Computed values

Task: estimate the DFT (r2SCAN) result for the (100) surface of Sr4Ca4Ti3Ge5O24 [P1].
Answer: E_surf 1.22 J/m^2